Formula & Symmetry & System & Theory & Result \\
\hline
Ga$_2$SiSe & I$\bar{4}$2d & - & PBEsol+D3 & lowest zone-center optical phonon frequency (negative if imaginary) 62.99 cm-1; E$_{onset}$ (α = 10 μm⁻¹) 1.720 eV; reflectivity R(λ = 589 nm) 44.20 %; index of refraction at 589 nm 4.234; extinction coefficient k at 589 nm 1.719; index of refraction at 193 nm 1.035 \\
TlCu$_2$InCl$_6$ & R$\bar{3}$ & - & PET-OMat-S (machine-learned potential) & lowest zone-center optical phonon frequency (negative if imaginary) 28.02 cm-1 \\
Sr$_3$TiSiO$_7$ & I4mm & - & PBEsol & lowest zone-center optical phonon frequency (negative if imaginary) 62.64 cm-1; mean high-frequency relative permittivity 4.702; isotropically averaged refractive index n(λ → ∞) 2.168; birefringence Δn (n$_e$ − n$_o$) -0.080 \\
Li$_4$NCl & R$\bar{3}$m & (10$\bar{1}$0) biaxial strain, ε = -1.5% & PBEsol & lowest zone-center optical phonon frequency (negative if imaginary) 145.6 cm-1; mean high-frequency relative permittivity 4.125; isotropically averaged refractive index n(λ → ∞) 2.031 \\
RbMgBiCl$_6$ & P312 & - & PBEsol & lowest zone-center optical phonon frequency (negative if imaginary) 31.78 cm-1; mean high-frequency relative permittivity 2.973; E$_{onset}$ (α = 10 μm⁻¹) 4.080 eV; reflectivity R(λ = 589 nm) 10.76 %; index of refraction at 589 nm 1.976; extinction coefficient k at 589 nm 0.000 \\
Zr$_3$TiC$_2$Sn$_2$ & P3m1 & - & HSE06 & lowest zone-center optical phonon frequency (negative if imaginary) 68.88 cm-1 \\
InSiP & R3m & - & PBEsol & lowest zone-center optical phonon frequency (negative if imaginary) 46.25 cm-1 \\
Fe$_6$PtPd & Fm$\bar{3}$m & - & MACE-MPA-0 (machine-learned potential) & lowest zone-center optical phonon frequency (negative if imaginary) 82.95 cm-1 \\